compound & functional & result \\
\hline
O jump via Si(0)-Si(1+)-O (Si(111)/SiO₂ interface, model E, entry #21, r(Si-Si) = 2.38 Å, θ(Si-O-Si) = 127°) at strain ε = -1.5% & PET-MAD (a learned potential) & migration barrier 5.27 eV \\
oxygen on a monolayer of Rh on Ru(0001), after 30 L of O2 at 200 K & kinetic Monte Carlo on r2SCAN (VASP) & oxygen coverage 0.35 ML \\
P for Si in plane 2 (site 2, with 4 Si as neighbours) at a contact of amorphous Ni0.50Si0.50 on Si, sample 2 & r2SCAN (VASP, unrelaxed, cells: 4) & segregation energy from the bulk -0.72 eV; shift of the electron barrier -0.506 eV \\
Σ = 5 (210) CSL boundary of Cu in its second atomic arrangement with O inserted in cavity no. 1 & r2SCAN (CP2K, on a learned potential's structure, mesh ang: 28, transmission mesh ang: 130) & specific resistance 0.591 fΩ m² \\
substitutional As on Si site 4 of plane 2, with 4 Si nearest neighbors, in sample 2 of an amorphous Mo₀.₃₃Si₀.₆₇ contact to Si & DFT-r2SCAN & volume added by the dopant 5.36 Å³; energy left once the dopant is taken out -0.019 eV; volume change left once the dopant is taken out, in size 2.3 Å³ \\
substitutional Ga on Si site 2 of plane 3, with 4 Si nearest neighbors, in sample 1 of an amorphous Ti₀.₅₀Si₀.₅₀ contact to Si & HSE06 with spin–orbit coupling & segregation energy from the bulk -0.74 eV; shift of the electron barrier 0.379 eV \\
P_Si defect coordinated to 1 Ti and 4 Si at site 2 in plane 2 of Si/a-Ti₀.₅₀Si₀.₅₀ junction sample 7 & DFT-r2SCAN & volume added by the dopant 3.47 Å³; energy left once the dopant is taken out 0.014 eV; volume change left once the dopant is taken out, in size 2.1 Å³ \\
oxygen on a monolayer of Os on Ag(111) at -3% strain & RPA (GPAW, k points: 12) & O adsorption energy at 1/4 ML -3.36 eV \\
As migration along Si²⁺-O-Si⁴⁺ at the Si(001)/SiO₂ interface (model A, across site 21, Si-O-Si angle 148°) & HSE06 (VASP, on relaxed structures, mesh: 1, relaxer: hse06) & migration barrier 0.95 eV \\
oxygen adsorbed on Ir(111) strained by -3% & the mean of r2SCAN and BEEF-vdW & O adsorption energy at 1/4 ML -1.42 eV; O adsorption energy from 1/4 to 1/2 ML -1.10 eV; O adsorption energy from 1/2 to 1 ML 0.2 eV; change in work function at 1/4 ML 0.33 eV; upright O vibration at 1/4 ML 523 cm⁻¹; energy of swapping the top two layers under oxygen 0.00 eV/atom \\
substitutional In on Si site 2 of plane 3, with 4 Si nearest neighbors, in sample 4 of an amorphous Ti₀.₃₃Si₀.₆₇ contact to Si & DFT-r2SCAN & volume added by the dopant 7.19 Å³; energy left once the dopant is taken out 0.0015 eV; volume change left once the dopant is taken out, in size 0.092 Å³ \\
oxygen on Os(0001) & RPA (GPAW, free layers: 2, k points: 12, layers: 4) & O adsorption energy from 1/2 to 1 ML -1.64 eV \\